Compound; Case; Method; Remark; Core-level Ga 2p binding-energy shift (relative to its element's mean in the defect-free film) [eV]
am-InGaZnO4; "Ga atom (neighbours O at 1.83, 1.83, 1.97 and 2.23 Å; H at 1.70 Å; nearest metal In at 2.94 Å; 1.7 Å from the defect) at an O vacancy holding one H (charge +1; as H on metal; the missing O was bonded to 2 In and 1 Ga; nearest metals Ga at 1.9 Å, In at 2.1 Å, In at 2.7 Å, In at 3.5 Å and In at 3.6 Å)"; HSE06 ΔSCF on r2SCAN geometries; "not checked against measurements; a learned potential made the glass; without the cell's charged background, about 0.2 eV higher per unit of positive charge"; 0.18